Simulation summary

Compound & Space group & System & Functional & Remark & Co-Al bond length (most elongated bond) under a biaxial strain of 22% [Å] & Co-Al bond length (most elongated bond) under a biaxial strain of 24% [Å] \\
\hline
cobalt monoaluminide & #221 & (111) biaxial tension, equal in-plane strains, zero out-of-plane normal stress & r²SCAN & run without spin, though a magnetic state lies lower at the highest stress & 2.915 & 2.959 \\